triclinic Rb<sub>2</sub>AgAsS<sub>4</sub> (P-1) by hybrid DFT (HSE06) → calculated band gap 2.67 eV